Crystal; Symmetry; Theory; Volume [Å³ per atom]
Al2Cr2BaO7; Cmcm; PBE+U; 13.1
Zn6SeS2Te3; P31m; PET-OMat-S (machine-learned potential); 25.4